Calculated properties

Compound & Symmetry & Method & Remark & Result \\
\hline
SrIn3Al & I4mm & DFT-r2SCAN & - & colour parameter L* 82; a* 2; color parameter b* -8; chroma C* 8 \\
Mn11Ge8 & Pnma & DFT-r2SCAN & metallic, and in good metals electrons carry most of the heat & bulk/shear modulus ratio 1.28; longitudinal elastic wave velocity (vl) 4.72 km/s; shear wave velocity 2.92 km/s; average elastic wave velocity vm 3.22 km/s; T_Debye 397 K; minimum lattice contribution to the thermal conductivity 1.0 W/mK \\